| Formula | Space group | Method | Result |
|---|---|---|---|
| Ca2IrN2Ni | Pmmm, no. 47 | r2SCAN | Ni quadrupolar coupling magnitude 4.76 MHz; highest-frequency Ni NQR line 2.47 MHz |
| RbBaGaTe3 | Cmcm | r2SCAN+rVV10 | Ba quadrupolar coupling magnitude 30.2 MHz; highest-frequency Ba NQR line 16.1 MHz; principal component of the electric field gradient at the gallium site -8.32 ×10²¹ V/m²; Ga quadrupolar asymmetry parameter ηQ 0.39; Ga quadrupolar coupling magnitude 34.4 MHz; highest-frequency Ga NQR line 17.6 MHz |
| As4Ca2GaNi3 | P-4m2, no. 115 | r2SCAN | Ga quadrupolar coupling magnitude 10.6 MHz; highest-frequency Ga NQR line 5.32 MHz |
| Br6SbSnTl | P4_2nm, no. 102 | r2SCAN+rVV10 | Sb quadrupolar coupling magnitude 57.1 MHz; highest-frequency Sb NQR line 16.5 MHz |